First-principles data

At the GGA-PBEsol level, Hf3Ga3Al2 in Pmmm shows a volume of 17.4 Å³/atom.

According to HSE06+D3, Xe in Im-3m (at 2 GPa) has a calculated smallest direct gap of 7.513 eV. Measurements on Xe (fcc, Fm-3m) at ambient pressure find a band gap of 9.3 eV.

According to r²SCAN, Pt3O4 in Pm-3n (-0.5% uniaxial strain along [001]) has a volume of 12.6 Å³/atom.

According to r²SCAN, Ge6O in P-31m (remark: doubtful) has a density of states within about 0.2 eV of the Fermi level of 0.420 states/eV per atom.